Crystal  Space group  System  Method  Remark  Result
bare rutile TiO2(110)  -  etch step SF4(g) → F (on 1 Ti) + SF3 (on 1 O) (SF4 breaking its S-F bond), 1.15 nm² cell  r²SCAN+rVV10  not checked against measurements; no saddle was found; sensitive to the slab's thickness; the barrier from the intact adsorbed state is unknown  transition-state energy relative to the initial state of the path 0.00 eV
low quartz (SiO2)  -  B_{Si}, M_tot = 1 μ_B at q = 0, M_tot = 0 μ_B at q = -1  DD-r²SCAN  one vibration describes it poorly; such values missed their lab check  S (q = 0, from the q = -1 geometry) 57; effective phonon energy ħΩ in charge state 0, along the 0/-1 configuration coordinate 28 meV; S (q = -1, from the q = 0 geometry) 38; effective phonon energy ħΩ in charge state -1, along the 0/-1 configuration coordinate 67 meV; emission linewidth at 0 K for electron capture by the 0 charge state 0.60 eV
gaseous [ScMe3]2  -  -  PBE0-D3(BJ)  -  μ 0.02 D; energy of the highest-lying occupied molecular orbital -6.72 eV; calculated HOMO-LUMO energy gap 5.24 eV; ZPE 532.2 kJ/mol; S⦵(298 K) 591 J/(mol K); harmonic vibrational frequency of the most intense IR band 573 cm-1
the aqueous cleavage of the Si-O bond of Si(OH)3-OPO(OH)2 (a cluster model of phosphosilicate glass) by water (helped by H3PO4)  -  3 further explicit waters, etchant at 1 mol/L, associative path  B3LYP-D4/C-PCM  this method missed its lab check  Gibbs free energy increase at 25 °C between the two points that define the ωB97M-V barrier 66.5 kJ/mol
Hf  No. 194  O trapped at a vacancy, exposed to H2O and H2 at 1 bar each, equilibrium vacancy population, compound formation suppressed  PBEsol on rescaled r²SCAN geometries  not checked against measurements; a site further from the vacancy may bind it more; beyond the dilute limit, so only a formal value  log₁₀ solubility of O (O/host atomic ratio) at 100 °C 11.3; log₁₀ solubility of O (O/host atomic ratio) at 400 °C 5.7; log₁₀ solubility of O (O/host atomic ratio) at 800 °C 3.3
m-HfO2  -  Si_{Hf}, charge -1, spin 1/2, about C1 symmetry, nucleus: O with 1 Si at 1.67 Å and 2 Hf at 2.10 to 2.18 Å, 1.67 Å from the atom with the most spin  r²SCAN on HSE06 geometries  in a test radical the isotropic part was over 25% off the all-electron value  isotropic ¹⁷O hyperfine constant A_iso -50.7 MHz; ¹⁷O anisotropic hfi parameter (A∥ − a)/2 -8.99 MHz
gaseous AlClBr⁺  -  singlet, cation of: bromochloroaluminium  ωB97X-D3(BJ)  -  Al Hirshfeld charge 0.90 e; Cl Hirshfeld charge 0.01 e; Br Hirshfeld charge 0.10 e
(001) twin plane in monoclinic ZrO2  -  -  PBEsol  not checked against measurements; may depend on the cell's size  separation energy 2.64 J/m²
low-density a-InGaZnO4 (ρ = 4.75 g/cm³)  -  metal with a share of the trapped electrons at an O vacancy (charge 0)  LAK ΔSCF on r²SCAN geometries  not checked against measurements; a learned potential made the glass; some sites aren't minima in HSE06; some sites include a lasting rearrangement of the glass  XPS binding-energy shift of In 3d from the indium average in the defect-free film (highest value among 32 sites where the probed atom is In) 0.38 eV; 1σ width of the In 3d core-level shift (CLS) distribution for the 32 sites where that species is In 0.35 eV; In 3d ⟨ΔE_b⟩ over the 15 sites with bonds to 3 O (zero at the mean In binding energy of the film without defects) -0.15 eV; In 3d ⟨ΔE_b⟩ over the 15 sites with bonds to 4 O (zero at the mean In binding energy of the film without defects) -0.28 eV
gas-phase dissociative electron attachment e⁻ + SnCpCl3 → SnCl3 + Cp⁻  -  -  ωB97M-V//ωB97X-D3(BJ)  not checked against measurements  0 K thermochemical threshold energy 0.41 eV
Ga on B's site beside a vacancy of N in free-standing monolayer h-BN  -  -  r²SCAN+rVV10 + spin-orbit coupling  such values missed their lab check  ε(0/1+) − E_v 1.24 eV; ε(+1/0) vs. vacuum -4.80 eV; ε(1−/0) − E_v 3.77 eV; ε(0/-1) vs. vacuum -2.27 eV
Si3N4 (amorphous, 4.3 NH2 + 4.3 NH per nm²)  -  Al atom (bonded to 3 C, and to N of the surface) of intact adsorbed AlEt3, adsorbed at an areal density of 0.86/nm²  HSE06 ΔSCF on r²SCAN+rVV10 geometries  its lab check passed, but had no case like this; one small patch, and a learned potential made the glass; the surface is metastable, as it has a lower form; its calibration, in a metal, may not carry over  Al 2p3/2 XPS binding energy referred to the vacuum level of the surface before adsorption and calibrated to a single measured peak 75.65 eV
TiNF3* → TiNF2* + F* on N/Ti-terminated TiN(100)  -  -  rev-vdW-DF2  -  Ti-F bond length in the transition state (breaking bond) 3.59 Å; ν_imag of the transition state (magnitude, slab frozen) 129 cm-1; Q_ads^TS (Bader, net) -1.52 e; ZPE correction to the forward barrier -0.02 eV
aqueous [In(NO3)(OH)(H2O)4]⁺  -  octahedral, singlet, ligand bound by 1 O; ligand, in any protonation state: nitrate  ωB97M-V/SMD//B3LYP-D4 with no outer waters  -  ligand O–In Wiberg bond order 0.33; WBI(In–OH) 0.61; In–O_w Wiberg bond index (min) 0.28; WBI_max(In–OH₂) 0.30
gas-phase dissociative electron attachment e⁻ + nPr → CH3CH2CH + H⁻  -  parent molecule: propyl radical  CCSD(T)//ωB97X-D3(BJ)  not checked against measurements; a ground state's spin is unsure  0 K thermochemical threshold energy 3.87 eV
amorphous Al2O3 with 7.2 OH per nm²  -  surface O atom (bonded to H and 2 Al; donating an H bond to O; 2.5 Å below the adsorbate-free surface's top heavy atom) beside intact adsorbed SiCl4, coverage 0.90 per nm²  r²SCAN ΔSCF on r²SCAN+rVV10 geometries  its lab check passed, but had no case like this; one small patch, and a learned potential made the glass; the surface is metastable, as it has a lower form; a bond of the surface opens  O 1s XPS binding energy referred to the vacuum level of the surface before adsorption and calibrated to a single measured peak 538.12 eV; O 1s CLS relative to the substrate component 2.09 eV; initial-state O 1s chemical shift referenced to the substrate signal 1.50 eV; core-hole screening contribution to the O 1s BE shift relative to the substrate signal 0.59 eV